DFT results

When SiCl4 on hydroxylated β-Ga2O3(010) with 5.8 nm⁻² terminal and 5.8 nm⁻² bridging OH (coverage 0.73 per nm², reacted: split into SiCl3 (on O) and Cl (on Ga), 1 Si-Cl bond opened) is calculated with RPBE-D3//r2SCAN+rVV10 (remark: not checked against measurements; other products may be lower), the reactive adsorption energy from the gas (negative if exothermic) is -1.47 eV.